Task: estimate the transition-state theory on optB88-vdW//r²SCAN+rVV10 (no better than guessing on published processes) result for the initial uptake of MoCl5 with no inhibitor on bare Mo(110) versus amorphous Si3N4 with 4.3 NH2 and 4.3 NH per nm² (precursor at 10 Pa) (remark: r2SCAN+rVV10 missed its lab check on sticking probabilities; first steps on ideal surfaces, not a film's selectivity; one patch of a glass that a learned potential made; the slab has a lower form; this approach missed its lab check on selectivity; uptake on Mo(110) may be too high; uptake on Si3N4 may be too high).
Answer: log10[uptake rate on Mo(110) / uptake rate on Si₃N₄] at 250 °C 0.0, log10[uptake rate on Mo(110) / uptake rate on Si₃N₄] at 400 °C 0.0 and log10[uptake rate on Mo(110) / uptake rate on Si₃N₄] at 550 °C 0.4